Computed values

monoclinic HfO2 (space group P21/c), Sn on Hf's site next to a vacancy of O, on the O site with 3 Hf neighbours at a mean 2.08 Å, net spin 0 μB at charge +2 and 1 μB at charge +1, in a metastable form at charge +2; HISS (remark: one charge is never the lowest (negative U); such values missed their lab check); emission FWHM at 0 K for electron capture in charge state +2 0.55 eV